When Ru3Si (Fm-3m) is calculated with r²SCAN (remark: doubtful: the cell is unstable against strain in DFT), the bulk modulus is 246 GPa.